Computed values

We ran optB88-vdW//rev-vdW-DF2 on the reaction Al(CH3)3F* → Al(CH3)3* + F* on Ru(0001) (remark: the same calculation in rev-vdW-DF2 missed its lab check; a bond is so stretched that an adsorbate may be little more than its pieces; a pose with a barely broken bond is lower; only an estimate, as no saddle converged; the top lies below the separated reactants or products) and found that its intrinsic activation energy of the surface step, from the adsorbed reactant is 1.19 eV.